First-principles data

* Cl-terminated Si₀.₅Ge₀.₅(100)-(2×1) (one Cl per dimer atom), F atom (in FN; bonded to N) of reacted NF3 (split into FN (on Ge and Si), F (on Si) and F (on Ge)), coverage = 0.82/nm2: r2SCAN+rVV10 (remark: one random arrangement of the alloy; other products may be lower) bond length F-N 1.45 Å, height above the adsorbate-free surface's top heavy atom -0.8 Å